First-principles data

Ho2Fe6BC3 (space group P-6m2) / DFT-PBEsol (remark: doubtful: the run may have ended in a false, metastable or unconverged electronic or spin state) / density of states within about 0.4 eV of the Fermi energy: 1.552 states/eV per atom / mixing energy relative to HoFe₃B₂ and HoFe₃C₂ in the P6/mmm structure: 2.446 meV per atom